First-principles data

Formula; Symmetry; Case; Method; Result; experimental value
orthorhombic C1 Hf3 N2 Nb1; No. 44; under uniaxial strain of -0.5% in the [001] direction; SOGGA11; "electronic density of states near the Fermi level (within about 0.2 eV) 0.429 states/eV per atom; energy relative to the unstrained structure 0.483 meV/atom; axial stress under uniaxial loading (tensile positive) -1.936 GPa"; -
tetragonal Ag4 Ca5 Pd1; No. 123; -; hybrid DFT (HSE06); electronic density of states near the Fermi level (within about 0.2 eV) 0.475 states/eV per atom; -
rhombohedral Nb2 Ta5; No. 166; in the unit cell of Nb2W5; optPBE-vdW; electronic density of states near the Fermi level (within about 0.2 eV) 1.287 states/eV per atom; -
tetragonal Ba2 Co1 Cu1 N1; No. 123; -; LAK; electronic density of states near the Fermi level (within about 0.2 eV) 0.456 states/eV per atom; -
orthorhombic Ge2 Mg1 Ni1; No. 63; -; DFT (r2SCAN); electronic density of states near the Fermi level (within about 0.2 eV) 0.304 states/eV per atom; -
tetragonal Cr1 Hf1 Ir6; No. 123; in the unit cell of HfCrPt6; WC; "electronic density of states near the Fermi level (within about 0.2 eV) 0.697 states/eV per atom; spin polarization near the Fermi level 27.45 %; largest on-site spin moment 1.240 Bohr magnetons"; -
monoclinic C1 N1 S2 Y4; No. 10; -; HSE03; electronic density of states near the Fermi level (within about 0.2 eV) 0.201 states/eV per atom; -
Ti3CoPt2Si3; P3m1; -; hybrid DFT (HSE06); electronic density of states near the Fermi level (within about 0.2 eV) 0.326 states/eV per atom; -
tetragonal Pd5 Sn2; No. 123; -; optB86b-vdW; electronic density of states near the Fermi level (within about 0.2 eV) 0.190 states/eV per atom; -
trigonal Fe5 Pt2 Rh1; No. 156; -; DFT (r2SCAN); "electronic density of states near the Fermi level (within about 0.2 eV) 0.974 states/eV per atom; spin polarization near the Fermi level -63.35 %; largest on-site spin moment 3.047 Bohr magnetons"; -
trigonal Co2 Ni3 Pt1; No. 156; (0001) biaxial strain, ε_∥ = -3.6%, ε_⊥ = 0; WC; "electronic density of states near the Fermi level (within about 0.2 eV) 1.116 states/eV per atom; spin polarization near the Fermi level -68.53 %; largest on-site spin moment 1.717 Bohr magnetons; energy relative to the unstrained structure 61.98 meV/atom; direction-averaged in-plane stress σ_ip (positive for tension) -26.18 GPa"; -
tetragonal Cu4 Ir1 Ni5; No. 123; -; DFT (r2SCAN); electronic density of states near the Fermi level (within about 0.2 eV) 1.180 states/eV per atom; -
tetragonal Pt8 Rh1; No. 139; -; DFT (r2SCAN); electronic density of states near the Fermi level (within about 0.2 eV) 1.811 states/eV per atom; -
tetragonal Al4 Co3 Ni1; No. 123; -; DFT (r2SCAN); "electronic density of states near the Fermi level (within about 0.2 eV) 0.545 states/eV per atom; G_VRH 92.40 GPa; Young's modulus (Voigt–Reuss–Hill average) 239.1 GPa; C11 300.2 GPa; C12 111.5 GPa; C13 176.3 GPa"; -
hexagonal Nb1 Ni7; No. 187; -; DFT-PBEsol; "electronic density of states near the Fermi level (within about 0.2 eV) 1.443 states/eV per atom; G_VRH 86.53 GPa; Young's modulus (Voigt–Reuss–Hill average) 230.7 GPa; C11 357.2 GPa; C12 180.8 GPa; C13 148.4 GPa"; -
FeS; P63/mmc; on the lattice of VS; DFT (LDA); "electronic density of states near the Fermi level (within about 0.2 eV) 1.390 states/eV per atom; avg. Fermi velocity v_F 2.100 10⁵ m/s; spin polarization near the Fermi level -49.11 %; largest on-site spin moment 1.672 Bohr magnetons"; unstrained FeS (NiAs type, P63/mmc): ordered moment 4 μB (for Fe)
orthorhombic Ge1 Si2 Sn1 Sr3; No. 44; -; DFT (r2SCAN); electronic density of states near the Fermi level (within about 0.2 eV) 0.506 states/eV per atom; -
rhombohedral Al2 Ga2 N3 P1; No. 160; (0001) plane strained biaxially by -1%; DFT (r2SCAN); "electronic density of states near the Fermi level (within about 0.2 eV) 0.086 states/eV per atom; energy relative to the unstrained structure 2.959 meV/atom; direction-averaged in-plane stress σ_ip (positive for tension) -3.489 GPa"; -
rhombohedral B1 Ga2 In2 Sb5; No. 160; -; DFT (LDA); electronic density of states near the Fermi level (within about 0.2 eV) 0.076 states/eV per atom; -
orthorhombic Cd1 N1 Ta3; No. 63; -; DFT (r2SCAN); electronic density of states near the Fermi level (within about 0.2 eV) 0.334 states/eV per atom; -
AgInSn; F-43m; on the lattice of CuInSn; LAK; "electronic density of states near the Fermi level (within about 0.2 eV) 0.316 states/eV per atom; avg. Fermi velocity v_F 12.22 10⁵ m/s"; -
LaYLiAl; P4mm; -; hybrid DFT (HSE06); "electronic density of states near the Fermi level (within about 0.2 eV) 0.397 states/eV per atom; avg. Fermi velocity v_F 3.745 10⁵ m/s"; -
ZrTiSe2Te2; P3m1; -; TM; electronic density of states near the Fermi level (within about 0.2 eV) 0.305 states/eV per atom; -
hexagonal Al3 Au1 Co1 Hf3 Pd1; No. 174; -; DFT (LDA); electronic density of states near the Fermi level (within about 0.2 eV) 0.368 states/eV per atom; -
Co7Al; Fm-3m; +1.6% biaxial strain in the (001) plane; DFT (r2SCAN); "electronic density of states near the Fermi level (within about 0.2 eV) 0.650 states/eV per atom; spin polarization near the Fermi level -60.20 %; largest on-site spin moment 1.890 Bohr magnetons; energy relative to the unstrained structure 1.432 meV/atom; direction-averaged in-plane stress σ_ip (positive for tension) 1.430 GPa"; -
monoclinic Mn1 S6 V2; No. 12; -; optB88-vdW; "electronic density of states near the Fermi level (within about 0.2 eV) 0.342 states/eV per atom; spin polarization near the Fermi level -27.78 %; largest on-site spin moment 1.436 Bohr magnetons"; -
tetragonal Nb5 Pd2; No. 139; -; DFT-PBEsol; electronic density of states near the Fermi level (within about 0.2 eV) 0.894 states/eV per atom; -
hexagonal Ge1 Ru1; No. 191; in the unit cell of FeGe; HSEsol; "electronic density of states near the Fermi level (within about 0.2 eV) 0.377 states/eV per atom; spin polarization near the Fermi level -42.18 %; largest on-site spin moment 1.006 Bohr magnetons"; -
HfSnSe2Te2; P3m1; at 1.5 GPa; r2SCAN+rVV10; electronic density of states near the Fermi level (within about 0.2 eV) 0.153 states/eV per atom; -
ZrCu3S4; P-43m; -0.5% biaxial strain in the (001) plane; DFT (r2SCAN); "electronic density of states near the Fermi level (within about 0.2 eV) 1.020 states/eV per atom; energy relative to the unstrained structure 0.355 meV/atom; direction-averaged in-plane stress σ_ip (positive for tension) -0.450 GPa"; -
cubic Ni4 Ru1 Ta1; No. 216; -; PBEsol+SOC; "electronic density of states near the Fermi level (within about 0.2 eV) 1.122 states/eV per atom; largest on-site spin moment 0.313 Bohr magnetons; maximum on-site orbital magnetic moment (absolute value) 0.012 Bohr magnetons"; -
trigonal Au1 In2 Ni2; No. 156; at a pressure of 4 GPa; r2SCAN+SOC; electronic density of states near the Fermi level (within about 0.2 eV) 0.487 states/eV per atom; -